First-principles data

Task: estimate the B2GP-PLYP-D3(BJ)//ωB97X-D3(BJ) result for the gas-phase dissociative electron attachment e⁻ + NbF5(NHMe2) → NbF4(NHMe2)⁻ + F (remark: not checked against measurements; a ground state's spin is unsure).
Answer: thermochemical threshold energy at 0 K 4.94 eV

Q: What does PBE0-D3(BJ)//ωB97X-D3(BJ) give for the gas-phase dissociative ionization e⁻ + Hdmae → NMe2⁺ (rearranged) + CH2CH2OH + 2 e⁻ (parent molecule: 2-dimethylaminoethanol)?
A: The thermochemical threshold energy at 0 K is 9.13 eV.

Task: estimate the PBE0-D3(BJ)//ωB97X-D3(BJ) result for the gas-phase dissociative ionization e⁻ + Nb(iPr)Cl4 → Nb(iPr)Cl3 + Cl⁺ + 2 e⁻ (remark: not checked against measurements).
Answer: thermochemical threshold energy at 0 K 16.11 eV

Q: What does r2SCAN-D4//ωB97X-D3(BJ) give for the gas-phase dissociative electron attachment e⁻ + As(NEtMe)2(OH) → As(NEtMe)2⁻ + OH (remark: not checked against measurements)?
A: The thermochemical threshold energy at 0 K is 2.73 eV.